Simulation summary

Formula, Symmetry, Theory, Remark, Calculated band gap [eV], lab value
Be₇MgTe₈, "C2, no. 5", hybrid DFT (HSE06), -, 2.73, -
La4BiO4I, P4/mmm, hybrid DFT (HSE06), -, 0.00, -
Al₂O₁₂Si₃Sr₃, "Ia3̄d, no. 230", hybrid DFT (HSE06), -, 6.41, -
Br₂Pd, "P2₁/c, no. 14", hybrid DFT (HSE06), -, 2.27, -
Ca₆CuNSn₂, "Fm3̄m, no. 225", hybrid DFT (HSE06), -, 0.88, -
Zn(OH)₂·H₂O, "R3, no. 146", DD-r2SCANH with spin-orbit coupling, -, 8.27, -
AsNaS₄Sr₂Y₂, "C2/m, no. 12", DFT (r2SCAN), -, 0.83, -
CaClMnN, "Pmmn, no. 59", hybrid DFT (HSE06), -, 1.87, -
BeHgGeSiAs4, I-4, HSEsol, -, 1.10, -
F₉TiTl₅, "Pmc2₁, no. 26", DFT (r2SCAN), -, 3.08, -
Ba₄Ga₁₂P₆Sn₄Zn, "I4̄3m, no. 217", hybrid DFT (HSE06), -, 0.89, -
BaMg₂O₇Si₂, "Cmcm, no. 63", hybrid DFT (HSE06), -, 6.06, -
AsBa, "P6̄2m, no. 189", r2SCAN+rVV10, -, 0.59, -
Al₂AsGeK, "P2/m, no. 10", hybrid DFT (HSE06), -, 0.80, -
K₂Mg₃Te₄, "Pm, no. 6", an optimally tuned hybrid with spin-orbit coupling, -, 3.89, -
PtZn₃, "Pm3̄m, no. 221", DFT (r2SCAN), -, 0.00, -
AgAlSb₂Sr, "P3m1, no. 156", hybrid DFT (HSE06), -, 0.00, -
ZrCuSiAs-type AsLaMnO, -, DFT (r2SCAN), -, 1.02, "band gap = 1.1 eV (ZrCuSiAs type, approximate value)"
Ce₃La₉N₁₃, "R3, no. 146", hybrid DFT (HSE06), -, 1.87, -
GeSb₂Te, "R3m, no. 160", hybrid DFT (HSE06), -, 0.30, -
GaInSe₃, "R3m, no. 160", evGW0, -, 1.57, -
AlGa₁₂InN₁₄, "Pmm2, no. 25", hybrid DFT (HSE06), -, 2.54, -
Cs₂Er₂O₁₂SiW₂, "P2₁2₁2₁, no. 19", PBE0, 4f levels left out, 5.70, -
As₂MoTe₂, "R3̄m, no. 166", hybrid DFT (HSE06), -, 0.71, -